| crystal | space group | system | functional | remark | result |
|---|---|---|---|---|---|
| BaPdO<sub>3</sub> (10-10) | No. 186 | d<sub>slab</sub> = 4.9 Å | DFT-LDA | doubtful: it includes the strain energy of another functional's geometry | surface energy 0.75 J m⁻² |
| Ti<sub>5</sub>Ge<sub>3</sub>O | No. 193 | neutral Ge monovacancy, supercell of 36 atoms | MGGAC | doubtful: the average over energy may be far from the value at the Fermi level itself, and can even change the other way | D(E) averaged from about 0.4 eV below to about 0.4 eV above E<sub>F</sub> 0.599 states/eV per atom |
| La<sub>3</sub>V<sub>2</sub>N<sub>6</sub> (1 0 1) | No. 139 | d<sub>slab</sub> = 11.4 Å | HSEsol | - | D(E) averaged from about 0.2 eV below to about 0.2 eV above E<sub>F</sub> 0.152 states/eV per atom |
| Mg<sub>5</sub>NiRh<sub>5</sub>P | No. 12 | pair in the middle configuration | mBEEF | doubtful: it includes the strain energy of another functional's geometry | energy change ΔE on forming the pair from isolated defects 0.005 eV |
| K<sub>2</sub>Li<sub>2</sub>SnTe<sub>4</sub> | No. 42 | - | HSE06 hybrid DFT | doubtful: it includes the strain energy of another functional's geometry | E<sub>form</sub> -0.90 eV per atom |
| InGa<sub>3</sub>Se<sub>4</sub>Te<sub>2</sub> | No. 8 | S replacing Te (next to 3 Ga), 8.33% S-doped | DFT (PBEsol) | - | calculated largest energy gap near the Fermi level 0.470 eV; calculated energy separation between the highest filled and lowest empty states 0.470 eV |
| FePd<sub>3</sub>Au | No. 15 | neutral Pd monovacancy (next to 3 Au, 2 Fe and 7 Pd), supercell of 30 atoms | DFT (PBEsol) | - | D(E) averaged from about 0.4 eV below to about 0.4 eV above E<sub>F</sub> 0.812 states/eV per atom; spin polarisation near the Fermi level -43.74 %; total spin magnetic moment of the cell 23.19 μB; largest atomic spin magnetic moment 3.287 μB |
| NaInSb | No. 1 | - | r2SCAN meta-GGA | - | a 4.497 Å; length of lattice vector b 5.875 Å; c lattice constant 7.751 Å |